{"formula": "ZnGaAsPo", "sg": "P3m1", "xc": "DFT (r2SCAN)", "net magnetization [μ_B/atom]": 0.00}
{"formula": "CuAsS", "sg": "Imm2", "xc": "DFT (r2SCAN)", "net magnetization [μ_B/atom]": 0.00}
{"formula": "La2BiS5", "sg": "I4/mmm", "xc": "r2SCAN+rVV10", "remark": "the magnetic order is undecided", "net magnetization [μ_B/atom]": 0.00}
{"formula": "LiMgHfNbO6", "sg": "R3", "xc": "DFT (r2SCAN)", "net magnetization [μ_B/atom]": 0.00}
{"formula": "Nb3GaC", "sg": "Cmcm", "xc": "DFT (r2SCAN)", "net magnetization [μ_B/atom]": 0.00}
{"formula": "Sr2ZrSe4", "sg": "P-62m", "xc": "DFT (r2SCAN)", "net magnetization [μ_B/atom]": 0.00}
{"formula": "PoTeSe", "sg": "P21/m", "xc": "rev-vdW-DF2", "net magnetization [μ_B/atom]": 0.00}
{"formula": "MgZnBeS3", "sg": "Cm", "xc": "r2SCAN+rVV10", "net magnetization [μ_B/atom]": 0.00}